Computed values

Formula	Space group	Case	Functional	Remark	Result
NbSi3C4	R3m	neutral Nb-on-Si antisite (site 1 of 3), 32-atom cell	rev-vdW-DF2	doubtful: the average over energy may be far from the value at the Fermi level itself, and can even change the other way	mean density of states in a window of roughly ±0.4 eV centred on EF 0.323 states/eV per atom
ordered Hf0.75Ti0.25N	I4/mmm	neutral vacant Ti site, supercell size: 32 atoms	GGA-PBE	-	mean density of states in a window of roughly ±0.4 eV centred on EF 0.319 states/eV per atom
IrWO5	Amm2	substitutional Mo on the W site, 1 out of 4	r²SCAN	-	mean density of states in a window of roughly ±0.4 eV centred on EF 0.266 states/eV per atom
TaNbCN	Pmm2	substitutional P on the N site (next to 2 Nb and 4 Ta), 25% P doping	GGA-PBEsol	-	mean density of states in a window of roughly ±0.4 eV centred on EF 0.364 states/eV per atom
rutile-type CrO2	-	neutral O self-interstitial, supercell size: 24 atoms	PW91	-	mean density of states in a window of roughly ±0.4 eV centred on EF 0.295 states/eV per atom; spin polarization near the Fermi level 99.34 %; total magnetization of the cell 16 Bohr magnetons; largest on-site spin moment 2.152 Bohr magnetons
Sc6CdIn	P-6m2	-	r²SCAN	doubtful	mean density of states in a window of roughly ±0.4 eV centred on EF 1.221 states/eV per atom
Mg3Ni20B6	Fm-3m	-	r²SCAN	doubtful	mean density of states in a window of roughly ±0.4 eV centred on EF 0.685 states/eV per atom
PdNiSi2	Pmm2	substitutional C on the Si site (next to 2 Ni, 4 Pd and 4 Si), 25% C doping	SCAN	-	mean density of states in a window of roughly ±0.4 eV centred on EF 0.310 states/eV per atom
ZnAgZr4	Cmmm	-	r²SCAN	-	mean density of states in a window of roughly ±0.4 eV centred on EF 0.817 states/eV per atom
TiNb3Al2C2	P3m1	neutral vacant C site (next to 3 Nb and 3 Ti), supercell size: 32 atoms	GGA-PBE	-	mean density of states in a window of roughly ±0.4 eV centred on EF 0.479 states/eV per atom
Ge2SiC	P3m1	-	r²SCAN	-	mean density of states in a window of roughly ±0.4 eV centred on EF 0.130 states/eV per atom
C54 TiSi2	Fddd	Nb substituting for Ti, 12.5% Nb	vdW-DF-cx	-	mean density of states in a window of roughly ±0.4 eV centred on EF 0.316 states/eV per atom
In2GaAs2Sb	P3m1	-	GGA-PBEsol	-	mean density of states in a window of roughly ±0.4 eV centred on EF 0.082 states/eV per atom
face-centered cubic Au	-	-	WC	-	mean density of states in a window of roughly ±0.4 eV centred on EF 0.305 states/eV per atom
Al2NP	R-3m	substitutional C on the N site, 1 out of 7	PBE+D3	-	mean density of states in a window of roughly ±0.4 eV centred on EF 0.170 states/eV per atom
CaF2-type NiSi2	-	-	GGA-PBEsol	-	mean density of states in a window of roughly ±0.4 eV centred on EF 0.289 states/eV per atom
Pt3Ge2	Cmcm	-	PW91	-	mean density of states in a window of roughly ±0.4 eV centred on EF 0.377 states/eV per atom
RhSi(0 1 0) slab	P21/c	film 9.2 angstroms in thickness	LDA (VWN)	-	mean density of states in a window of roughly ±0.4 eV centred on EF 0.337 states/eV per atom
WSiC2	P3m1	substitutional Al on the Si site (site 2 of 2), 1 out of 8	DFT-LDA	-	mean density of states in a window of roughly ±0.4 eV centred on EF 0.360 states/eV per atom
RuO2	P42/mnm	F substituting for O, 25% F	r²SCAN	-	mean density of states in a window of roughly ±0.4 eV centred on EF 0.477 states/eV per atom
TaWSe2Te2	P3m1	-	PBE+D3(BJ)	-	mean density of states in a window of roughly ±0.4 eV centred on EF 0.436 states/eV per atom
ordered TiGe0.5Si1.5	C2	-	r²SCAN	-	mean density of states in a window of roughly ±0.4 eV centred on EF 0.334 states/eV per atom
PdNi	R-3m	-	SCAN	-	mean density of states in a window of roughly ±0.4 eV centred on EF 0.495 states/eV per atom; spin polarization near the Fermi level -30.59 %; largest on-site spin moment 1.039 Bohr magnetons
ScZn3	P63/mmc	-	GGA-PBE	-	mean density of states in a window of roughly ±0.4 eV centred on EF 0.487 states/eV per atom
C15 CaAl2	Fd-3m	Cd substituting for Al, 1 in 32	DFT-LDA	-	mean density of states in a window of roughly ±0.4 eV centred on EF 0.505 states/eV per atom
TiZrGe2Si2	F222	-	DFT-LDA	-	mean density of states in a window of roughly ±0.4 eV centred on EF 0.377 states/eV per atom
GeSi4C	P3m1	-	r²SCAN	-	mean density of states in a window of roughly ±0.4 eV centred on EF 0.100 states/eV per atom
β-LiAl	Fd-3m	substitutional Zn on the Al site, 6.25% Zn doping	r²SCAN	doubtful	mean density of states in a window of roughly ±0.4 eV centred on EF 0.103 states/eV per atom
C15 ScNi2	-	substitutional Hf on the Sc site, 1 out of 8	GGA-PBEsol	-	mean density of states in a window of roughly ±0.4 eV centred on EF 0.773 states/eV per atom
1T-IrTe2	-	substitutional Si on the Ir site, 1 out of 9	PBE+D3(BJ)	-	mean density of states in a window of roughly ±0.4 eV centred on EF 0.475 states/eV per atom
ordered Mg0.625Hg0.375	P63/mcm	neutral Hg-on-Mg antisite defect (8-fold site), supercell size: 32 atoms	GGA-PBE	-	mean density of states in a window of roughly ±0.4 eV centred on EF 0.315 states/eV per atom
SnPtSe4	P-3m1	neutral vacant Se site (next to 3 Sn), supercell size: 24 atoms	r²SCAN+D3(BJ)	-	mean density of states in a window of roughly ±0.4 eV centred on EF 0.090 states/eV per atom